Calculated properties

At the DFT-r2SCAN level, the P-for-Ni substitution at the coincidence interface of Ta-terminated TaN(0001) (WC structure type) on Pnma NiSi(010) (solute occupying the most compressed Ni site, one per 1.42 nm², surface cells matched 5:19, rotated by 7.4°, TaN strained 3.5% and -3%) (remark: not checked against measurements; an idealized interface, with no sites tried inside the TaN) shows a segregation energy from a substitutional site in bulk NiSi (negative if bound) of -1.29 eV.